PBE run on NbW2 in I4/mmm, neutral hydrogen at an interstitial site, under -1.6% of biaxial strain in the (001) plane, 27-atom cell finished: largest atomic shift in the host crystal = 0.073 Å
PBEsol run on PbSe in I4/mmm, neutral Se vacancy, under +1% of biaxial strain in the (001) plane, 32-atom cell, Se-rich finished: defect formation energy = 2.3 eV
PET-OMAD-S (machine-learned potential) run on vacancy-ordered double perovskite Rb2PdCl6 in Fm-3m, (1 1 1) surface, 11.4 Å film finished: γ_surf = 0.1 J/m2
PET-MAD-S 1.6 (machine-learned potential) run on Ca2Mg3In in R-3m, substitutional tin impurity at the magnesium site, 1 in 12 finished: substitutional energy = -1.0 eV
MACE-MPA-0 (machine-learned potential) run on CaMg3CdO5 in Imm2 finished: transverse acoustic velocity vT in polycrystalline form = 4.121 km s⁻¹, elastic Debye temperature θD = 604.8 K
PBE run on hexagonal NiS, (10-10) surface, 11.9 Å film finished: average distance from each atom to its closest neighbor = 2.341 Å, extent of the slab's atomic coordinates along the surface normal = 10.82 Å, shortest interatomic distance d_min = 2.326 Å
PBEsol run on ordered AlP0.8As0.2 in I-4, (1 0 0) surface, 4.4 Å film finished: valence band maximum below the vacuum level = 5.2 eV
r²SCAN+D3(BJ) run on ordered Zr0.5Ti0.5SSe in P3m1, substitutional arsenic impurity at the sulfur site (next to 3 Ti), 1 in 8 (remark: doubtful) finished: substitutional energy = 2.2 eV
PET-OMAD-S (machine-learned potential) run on ordered Ga0.4Al0.6As0.6Sb0.4 in Cm finished: heat of formation = -0.2 eV/atom
PBE run on ordered Rb0.5K0.5Cl in R-3m, (11-20) surface, 6.8 Å film finished: valence band maximum below the vacuum level = 5.4 eV
r2SCAN run on Ta3Ga2 in P4/mbm, substitutional silicon impurity at the gallium site, 25% Si finished: electronic DOS in a window of about ±0.4 eV centered on the Fermi energy = 0.294 states/eV per atom
TPSS run on Si3C in R-3m, neutral silicon-site vacancy (next to 3 C), 32-atom cell finished: electronic DOS in a window of about ±0.4 eV centered on the Fermi energy = 0.206 states/eV per atom
PBEsol run on Ga2AlAs3 in Cm, (010) surface, 18.1 Å film finished: γ_surf = 0.8 J/m2
PBEsol+D3(BJ) run on ordered Zn0.5Hg0.5Te in R3m, (11-20) surface, 11.3 Å film (remark: doubtful: it includes the strain energy of another functional's geometry) finished: γ_surf = 0.5 J/m2
r2SCAN run on zinc-blende HfC in F-43m, (110) surface, 5.3 Å film (remark: doubtful: it includes the strain energy of another functional's geometry) finished: γ_surf = 2.2 J/m2; vs measured: HfC (phase not stated): mean surface energy 2.13 J/m² (1723 K, multiphase equilibrium)
PBE run on HfTaC2 in R-3m, (11-20) surface, 9.5 Å film finished: E_vac − EF = 3.7 eV
r²SCAN+rVV10 run on Na2H6SeSO10 in P1, substitutional mercury impurity at the sodium site (site 1 of 2), 1 in 4 finished: total magnetization of the cell = 1 μ_B, maximum site-projected spin moment = 0.262 μ_B
r2SCAN run on zinc-blende GaAs, (1 1 0) surface, 16.3 Å film finished: EA = 4.1 eV; vs measured: electron affinity 4.07 eV (single crystal, (110) face, photoelectric threshold minus gap)
PBEsol run on Al2NP in P3m1, (11-20) surface, 3.5 Å film finished: γ_surf = 0.5 J/m2
r2SCAN run on In3GaBr3 in Pm-3m finished: a-axis lattice constant = 5.923 Å
LAK run on TaTi3O8 in Pmmm (remark: doubtful: it includes the strain energy of another functional's geometry) finished: heat of formation = -3.3 eV/atom
MACE-MPA-0 (machine-learned potential) run on ordered Ta0.5Nb0.5Fe2Al in R-3m finished: modulus of rigidity (Hill average) = 125.5 GPa, Young's modulus E in the Hill approximation = 321.0 GPa, C11 = 418.4 GPa, C12 = 160.4 GPa, C13 = 150.1 GPa, C33 = 423.6 GPa
PBEsol run on Cs2HgGeCl6 in Amm2, neutral chlorine-site vacancy (next to 1 Ge and 1 Hg), 30-atom cell finished: mean radial displacement of the defect's first coordination shell (positive outward) = -0.053 Å, largest atomic shift in the host crystal = 0.314 Å
HSE06 run on WMoS3Se in P3m1, Bi substituting for Se, 1 in 4 (remark: doubtful) finished: total magnetization of the cell = 0.008 μ_B, maximum site-projected spin moment = 0.004 μ_B